First-principles data

Calculations on the (110) surface of chalcopyrite AgInSe2 [I-42d] (13.1 Å film) with DFT-PBEsol yield a valence band maximum below the vacuum level of 5.52 eV.

With DFT-PBEsol, we obtain for S substituting for O in cubic SrTiO3 [Pm-3m] (1 in 24) a substitution energy of 4.72 eV.